Calculated properties

| crystal | symmetry | case | theory | remark | result |
|---|---|---|---|---|---|
| CaNiP2O7(001) surface | P-1 | terminated by half a layer of O over half a layer of O and Ca, from the bulk band edges | r2SCAN+U | - | electron affinity (EA) 4.29 eV |
| ZnS | - | Mg migration by the vacancy mechanism, zinc-blende, on Zn's site, paired with a vacancy of Zn, charge -2 | RPA+ on r2SCAN's orbitals | this method missed its lab check | migration barrier in all three dimensions 1.24 eV |